DFT results

Experimentally, Nb (Im-3m) has a bulk modulus of 170 GPa (polycrystal, 293 K). Calculations on Nb [P63/mmc] with r2SCAN yield a bulk modulus K of 175 GPa.

Calculations on monoclinic potassium tetrafluorocobaltate(II) [C2/m] with HSE06 yield a calculated lowest direct bandgap of 5.07 eV.

Calculations on monoclinic Ce2MgN2Se2 [C2/m] with r2SCAN yield an energy separation between the two highest valence bands of 0.16 eV.

Calculations on cubic HfRh2Cu [Fm-3m] with r2SCAN yield a reflectance trough wavelength of 560 nm and a reflectance at the dip minimum of 43 %.

With r2SCAN, we obtain for the 99Ru Mössbauer spectrum of TaRuAu [I4mm] an isomeric shift of ruthenium referred to Ru metal of -0.28 mm/s, a quadrupole coupling eQV_zz at the Ru site of -1.33 mm/s, a Vzz(Ru) of -17.1 ×10²¹ V/m² and a (Vxx − Vyy)/Vzz at the Ru site of 0.00.

With r2SCAN, we obtain for orthorhombic HfTiNb3 [Cmcm] a Drude plasma energy ħΩ_p of 4.72 eV, a √⟨v_F²⟩ of 3.25 ×10⁵ m/s, a product of resistivity and mean free path of 7.74 ×10⁻¹⁶ Ω m², a ħω_p,min of 3.60 eV, a Drude plasma energy (maximum over directions) of 5.19 eV and a ρλ along the most favorable axis of 6.31 ×10⁻¹⁶ Ω m².

Calculations on monoclinic RbCrP2O5S2 [C2] with r2SCAN yield a ΔHf of -1.94 eV/atom.

Calculations on monoclinic SrYbI4 [P2/m] with r²SCAN+rVV10 yield an Yb 5d PDOS per atom integrated over occupied states of 1.5, an Yb 4f PDOS per atom integrated over occupied states of 14, a DOS-weighted average of E − E_VBM over occupied Yb 4f states of -0.06 eV, an I 5p PDOS per atom integrated over occupied states of 5.5 and a DOS-weighted average of E − E_VBM over occupied I 5p states of -4.30 eV.